DFT results

Crystal  Space group  System  Method  Remark  Highest-frequency Γ mode without LO–TO splitting [cm^-1]
CaMgAsI  R-3m  constrained to the CaMgSbI lattice  PET-OMat-S+D3(BJ) (machine-learned potential)  without LO-TO splitting  286
RbLiSe  P4/nmm  -  PET-OMAD-S (machine-learned potential)  without LO-TO splitting  347
Ir3Ga2Al  P4/mmm  -  GGA-PBEsol  without LO-TO splitting  376
ordered Cs₀.₅Rb₀.₅S  Imm2  -  DFT-LDA  without LO-TO splitting  483
W₅Nb₄  C2/m  -  MACE-MPA-0 (machine-learned potential)  without LO-TO splitting  245
gallium orthoniobate  F-43m  +1.5% [110] uniaxial strain  GGA-PBEsol  without LO-TO splitting  1009
SrLuAgSe₃  Cmcm  constrained to the SrLaAgSe₃ lattice  GGA-PBEsol  without LO-TO splitting  171
CrMn₂Ga  Fm-3m  -  GGA-PBEsol  doubtful; without LO-TO splitting  282
TiTaNbAl9  Fmm2  -  GGA-PBEsol  without LO-TO splitting  382
double perovskite NaLa₂TaO₆  -  -  CHGNet 0.3.0 (machine-learned potential)  without LO-TO splitting  650
C54-titanium disilicide  -  -  HSE  without LO-TO splitting  441
ScInSb₂Se₆  R3m  -  r²SCAN+rVV10  without LO-TO splitting  271